DFT results

[r²SCAN+rVV10] orthorhombic Tl2PO3 in Pbca, #61: enthalpy of formation = -1.7 eV atom⁻¹
[DFT (r2SCAN)] alpha-ZrI2 in P21/m: VB1–VB2 splitting at the VBM = 0.46 eV, minimum energy separation to the next conduction band for states near the CBM = 0.04 eV, minimum energy spacing between the highest and second-highest valence bands near the band edge = 0.23 eV, direction-averaged effective mass of electrons or holes, whichever is heavier (r2SCAN) = 1.03 mₑ, contrast in directionality between electrons and holes from r²SCAN = 11.8
[r²SCAN+D4] monoclinic hafnium triselenide in P2_1/m, #11, temperature: 300: vdW-corrected r2SCAN phonon thermal conductivity κph in the direction of best heat conduction at 300 K = 8.3 W/m-K, minimum principal component of κph(300 K) from the BTE at the r²SCAN level = 0.72 W/m-K, r2SCAN+rVV10 anisotropy ratio (max/min) of the lattice thermal conductivity at 300 K = 11.5, average LTC at 300 K excluding isotope scattering, from r2SCAN Boltzmann transport calculations = 4.49 W/m-K, mode-averaged phonon linewidth normalized by frequency at 300 K in r2SCAN with van der Waals corrections = 2.3 %, wave-like tunneling fraction of the lattice thermal conductivity at 300 K from the Boltzmann transport equation with r2SCAN = 2 %
[r²SCAN+rVV10] rhombohedral Hf2TlN3 in R-3m, #166: mass density = 11.37 g/cc, decomposition energy (negative if stable) = 152 meV atom⁻¹, energy of cohesion = 6.38 eV atom⁻¹, total DOS at the Fermi energy = 0.10 per eV per atom
[DFT (r2SCAN)] orthorhombic AlZn2SbN4 in Pmn2_1, #31: mean atomic volume = 12 Å³/atom
[DFT-PBEsol] tetragonal Cu2AgS2 in P-42_1m, #113: enthalpy of formation = -0.1 eV atom⁻¹
[hybrid DFT (HSE06)] orthorhombic Ge2ON2 in Pbcn, #60: calculated E_gap = 4.4 eV
[DFT (r2SCAN)] hexagonal SnAuLa in P6_3mc, #186: total magnetic moment per atom = 0.0 μ_B/atom